Calculated properties

## BN in F-43m, interstitial W, neutral, 1e20 defects/cm³, 300 K, relaxation-time approximation
PBEsol (partly with r2SCAN force constants) + T-matrix and Boltzmann transport results
remark: the same calculation in r2SCAN missed its lab check; from a small supercell, whose images affect the defect strongly
ν at 50% cumulative κ_L: 12 THz
MFP below which phonons contribute 50% of the lattice thermal conductivity: 32 nm

## GaN, B on the N site, charge state -1, 1 unpaired electron, free-carrier scattering neglected, defect concentration 1 × 10²⁰ cm⁻³, T = 300 K, RTA
HSE06 (partly with r2SCAN force constants) + T-matrix and Boltzmann transport results
remark: the same calculation in r2SCAN missed its lab check on dopants that give free carriers; the defect's scattering is probably a little low; leaves out scattering by the defect's spin or reorientation; the change in the bonds probably reaches beyond the atoms calculated; from a small supercell, whose images affect the defect strongly
ν at 50% cumulative κ_L: 2.7 THz
MFP below which phonons contribute 50% of the lattice thermal conductivity: 130 nm

## AlSb in F-43m, interstitial Fe, neutral, 2 unpaired electrons, 1e20 defects/cm³, 300 K, relaxation-time approximation
PBEsol (partly with r2SCAN force constants) + T-matrix and Boltzmann transport results
remark: the same calculation in r2SCAN missed its lab check; leaves out scattering by the defect's spin or reorientation
ν at 50% cumulative κ_L: 1.1 THz
MFP below which phonons contribute 50% of the lattice thermal conductivity: 490 nm

## zinc-blende AlP in F-43m, interstitial Mg, charge +2, no free-carrier scattering, 1e20 defects/cm³, 300 K, relaxation-time approximation
PBEsol (partly with r2SCAN force constants) + T-matrix and Boltzmann transport results
remark: the same calculation in r2SCAN missed its lab check on dopants that give free carriers; the defect's scattering is probably a little low
ν at 50% cumulative κ_L: 2.1 THz
MFP below which phonons contribute 50% of the lattice thermal conductivity: 420 nm

## β-Si3N4, Zn at an interstitial site, uncharged defects at 1E20/cm3, 300 K, relaxation-time approx.
r2SCAN + T-matrix and Boltzmann transport results
remark: this method missed its lab check; this method makes the pure crystal's conductivity far too high; rough, as an atom is too loosely held to be harmonic
ν at 50% cumulative κ_L: 4.1 THz
MFP below which phonons contribute 50% of the lattice thermal conductivity: 220 nm

## α-Al2O3 in R-3c, #167, C at an interstitial site, q = -2, defect density 1×10²⁰ cm⁻³, RTA at 300 K, without phonon-carrier scattering
PBEsol (partly with r2SCAN force constants) + T-matrix and Boltzmann transport results
remark: the same calculation in r2SCAN missed its lab check on dopants that give free carriers; the defect's scattering is probably a little low
ν at 50% cumulative κ_L: 4.2 THz
MFP below which phonons contribute 50% of the lattice thermal conductivity: 38 nm

## Ge, Cr at an interstitial site, charge state +1, 5 unpaired electrons, free-carrier scattering neglected, defect concentration 1 × 10²⁰ cm⁻³, T = 300 K, RTA
r2SCAN + T-matrix and Boltzmann transport results
remark: this method missed its lab check on dopants that give free carriers; leaves out scattering by the defect's spin or reorientation
ν at 50% cumulative κ_L: 1.0 THz
MFP below which phonons contribute 50% of the lattice thermal conductivity: 800 nm

## ZnTe, In on the Zn site, q = +1, defect density 1×10²⁰ cm⁻³, RTA at 300 K, without phonon-carrier scattering
HSE06 (partly with r2SCAN force constants) + T-matrix and Boltzmann transport results
remark: the same calculation in r2SCAN missed its lab check on dopants that give free carriers; the defect's scattering is probably a little low; the change in the bonds probably reaches beyond the atoms calculated
ν at 50% cumulative κ_L: 0.95 THz
MFP below which phonons contribute 50% of the lattice thermal conductivity: 420 nm

## 4H-SiC in P63mc, Ca on C's site, 4H polytype, hexagonal (h) C site, charge +2, Ca relaxed off the site, no free-carrier scattering, 1e20 defects/cm³, 300 K, relaxation-time approximation
PBEsol (partly with r2SCAN force constants) + T-matrix and Boltzmann transport results
remark: the same calculation in r2SCAN missed its lab check on dopants that give free carriers; the defect's scattering is probably a little low; may not be converged in the phonon mesh; rough, as its electronic state depends on the k-points
ν at 50% cumulative κ_L: 2.2 THz
MFP below which phonons contribute 50% of the lattice thermal conductivity: 1700 nm

## wurtzite InN in P63mc, interstitial Fe, charge +2, 4 unpaired electrons, no free-carrier scattering, 1e20 defects/cm³, 300 K, relaxation-time approximation
HSE06 (partly with r2SCAN force constants) + T-matrix and Boltzmann transport results
remark: the same calculation in r2SCAN missed its lab check on dopants that give free carriers; the defect's scattering is probably a little low; leaves out scattering by the defect's spin or reorientation
ν at 50% cumulative κ_L: 1.4 THz
MFP below which phonons contribute 50% of the lattice thermal conductivity: 670 nm

## InP, B on the P site, neutral charge state, spin moment 2 μ_B, defect density 1×10²⁰ cm⁻³, within the RTA at 300 K
HSE06 (partly with r2SCAN force constants) + T-matrix and Boltzmann transport results
remark: the same calculation in r2SCAN missed its lab check; leaves out scattering by the defect's spin or reorientation; rough, as its electronic state depends on the k-points
ν at 50% cumulative κ_L: 1.6 THz
MFP below which phonons contribute 50% of the lattice thermal conductivity: 160 nm

## ZnSe, Zn vacancy, q = -2, defect density 1×10²⁰ cm⁻³, RTA at 300 K, without phonon-carrier scattering
HSE06 (partly with r2SCAN force constants) + T-matrix and Boltzmann transport results
remark: the same calculation in r2SCAN missed its lab check on dopants that give free carriers; the defect's scattering is probably a little low; a lower structure may have been missed; this charge state may not be the stable one
ν at 50% cumulative κ_L: 1.1 THz
MFP below which phonons contribute 50% of the lattice thermal conductivity: 130 nm

## cubic diamond (C), substitutional I, charge state +2, 1 unpaired electron, free-carrier scattering neglected, defect concentration 1 × 10²⁰ cm⁻³, T = 300 K, RTA
r2SCAN + T-matrix and Boltzmann transport results
remark: this method missed its lab check on dopants that give free carriers; leaves out scattering by the defect's spin or reorientation
ν at 50% cumulative κ_L: 13 THz
MFP below which phonons contribute 50% of the lattice thermal conductivity: 79 nm

## zinc-blende BP in F-43m, interstitial Al, charge +2, 1 unpaired electron, no free-carrier scattering, 1e20 defects/cm³, 300 K, relaxation-time approximation
HSE06 (partly with r2SCAN force constants) + T-matrix and Boltzmann transport results
remark: the same calculation in r2SCAN missed its lab check on dopants that give free carriers; leaves out scattering by the defect's spin or reorientation; from a small supercell, whose images affect the defect strongly; the force constants are rough
ν at 50% cumulative κ_L: 3.6 THz
MFP below which phonons contribute 50% of the lattice thermal conductivity: 1000 nm

## AlN, Pt at an interstitial site, uncharged defects at 1E20/cm3, 300 K, relaxation-time approx.
HSE06 (partly with r2SCAN force constants) + T-matrix and Boltzmann transport results
remark: the same calculation in r2SCAN missed its lab check
ν at 50% cumulative κ_L: 6.7 THz
MFP below which phonons contribute 50% of the lattice thermal conductivity: 36 nm

## bixbyite In2O3 in Ia-3, #206, Si on the O site, RTA at 300 K, 1×10²⁰ cm⁻³ defects in the +4 charge state, Si displaced on relaxation into an interstitial–vacancy-like pair, without phonon–carrier scattering
HSE06 (partly with r2SCAN force constants) + T-matrix and Boltzmann transport results
remark: the same calculation in r2SCAN missed its lab check on dopants that give free carriers; the defect's scattering is probably a little low
ν at 50% cumulative κ_L: 1.2 THz
MFP below which phonons contribute 50% of the lattice thermal conductivity: 96 nm

## monoclinic Ga2O3, Ni at an interstitial site, charge state +2, 2 unpaired electrons, free-carrier scattering neglected, defect concentration 1 × 10²⁰ cm⁻³, T = 300 K, RTA
HSE06 (partly with r2SCAN force constants) + T-matrix and Boltzmann transport results
remark: the same calculation in r2SCAN missed its lab check on dopants that give free carriers; the defect's scattering is probably a little low; leaves out scattering by the defect's spin or reorientation
ν at 50% cumulative κ_L: 1.9 THz
MFP below which phonons contribute 50% of the lattice thermal conductivity: 85 nm